Computed values

## Mg2TaN3 (#15)
DFT (r2SCAN) results
hole effective mass (harmonic mean over directions): 0.606 m_e

## RbKSrCr2O8 (#160), (0001) plane strained biaxially by +1.5%
HLE16 results
remark: doubtful
hole effective mass (harmonic mean over directions): 4.578 m_e

## ordered MoSSe0.5Te0.5, 2D sheet, ε_biax = +2.4% in plane
r2SCAN+rVV10 results
hole effective mass (harmonic mean over directions): 2.751 m_e

## ordered Hf0.8Zr0.2S1.2Se0.8 (#156), pressurized to 0.5 GPa
DFT (r2SCAN) results
hole effective mass (harmonic mean over directions): 0.338 m_e

## CH3SiNO (#62)
DFT-PBEsol results
hole effective mass (harmonic mean over directions): 2.532 m_e

## NaS (#64), under +1.5% shear between [100] and [010]
vdW-DF-cx results
hole effective mass (harmonic mean over directions): 1.543 m_e

## tetragonal ZrO2, under +0.75% shear between [100] and [001]
vdW-DF results
remark: doubtful
hole effective mass (harmonic mean over directions): 1.329 m_e

## C4Se6 (#14)
PBEsol+D3(BJ) results
hole effective mass (harmonic mean over directions): 1.373 m_e